First-principles data

Crystal; Space group; Method; Remark; Bulk modulus [GPa]
LaRuSn3; I4mm; PET-OMAD-S (machine-learned potential); -; 81
ScZn2; P-62m, No. 189; SevenNet-0 (machine-learned potential); doubtful: it relaxed to a cell whose proportions differ from the given one's by over 8%; 79
Sc2MgO4; R3m; rigid-ion Morse (force field); -; 162
Zr3Se2SH3Cl3; Cm; HSE06+D3(BJ); -; 53
BaCdGa2Al; I-4m2, No. 119; DFT-HSE06; -; 51
CsTlTiF6; P312, No. 149; DFT-PBEsol; -; 17
IrBiS; Pca2_1, No. 29; PET-OMAD-S (machine-learned potential); -; 141
BeLiVO4; I-4, No. 82; DFT (LDA); -; 65
Hg3STe2; Cmc2_1, No. 36; PET-OMAD-S (machine-learned potential); -; 46
LiYSn2; I4/mmm, No. 139; DFT-PBEsol; -; 56
ZrVNb2N4; Pmm2, No. 25; MACE-MPA-0 (machine-learned potential); -; 257
Pd4Te; P-42_1c, No. 114; PET-MAD-S 1.6 (machine-learned potential); -; 137
Al4AsSb3; Amm2; PET-OMat-S (machine-learned potential); -; 52
ScInN2; R3m, No. 160; DFT-PBEsol; -; 142
Si4GeSn3; Amm2, No. 38; MACE-MPA-0 (machine-learned potential); -; 61
ScCuAl2; P4/mmm, No. 123; DFT-PBEsol; -; 98
K3RbAu2P2; Pm, No. 6; DFT-PBEsol; -; 24
LaNiB2; Amm2, No. 38; DFT-PBEsol; -; 122
Cu4TaNb3O12; C2, No. 5; DFT-PBEsol; -; 44
ZrTa3Ga2; Fmm2, No. 42; PET-OMat-S (machine-learned potential); -; 156
In2GaAlP4; P-4m2, No. 115; DFT-r2SCAN; -; 78
NaO3 (sodium ozonide); P2_1, No. 4; DFT-PBEsol; -; 22
TiV2Sb; Ama2; PET-OMat-S (machine-learned potential); -; 138
Zr6PtBi2; P-62m; SevenNet-l3i5 (machine-learned potential); -; 106
CaYCuS3; C2/m; DFT-PBEsol; -; 64
K2GeSnBi2; P3m1, No. 156; HISS; -; 24
Pt2S3Te; P3m1, No. 156; rVV10; -; 52
LiBaSb; P4/nmm; DFT-PBEsol; -; 33
LaYTa2O8; P2, No. 3; DFT-PBEsol; -; 149
MgLu3N; Pm-3m, No. 221; DFT (LDA); -; 93
InAl3P2Sb2; Cmm2, No. 35; DFT-PBEsol; -; 63
InGaB2N4; I-42m, No. 121; PET-OMat-S (machine-learned potential); -; 218